DFT results

Compound; Case; Functional; Remark; ΔE_seg of the lowest-energy segregation site vs. the most stable bulk W site (negative = favourable) [eV]
bcc W Σ3 (111)[1-10] symmetric tilt GB with Ta at the boundary; segregant areal density 1.44 nm^-2; DFT (PBEsol); the same calculation in r2SCAN missed its lab check; -0.14